- ordered Mg0.5Hg0.25Cd0.25S in I-42m, tetragonal, hole transport: HSE06 with spin–orbit coupling (PF/τ)_max (300 K, abs(S) ≥ 100 μV/K) 14 ×10¹⁰ W/(m K² s)